First-principles data

1. bare Ru(0001), reaction C8H10N* + H2 → PhNMe2 + H* at a full inhibitor layer of N,N-dimethylaniline (bound by PhNMe2 → C8H10N* + ½ H2; 1.9 per nm²), 1.57 nm² cell: RPBE//r²SCAN+rVV10 (remark: r2SCAN+rVV10 missed its lab check on layers' densities and losses; a lower path may exist; the saddle may be that of another motion) activation barrier (from the adsorbed state) 0.46 eV, transition-state energy (relative to the separated reactants) 0.60 eV, largest barrier from a minimum on the path itself 0.84 eV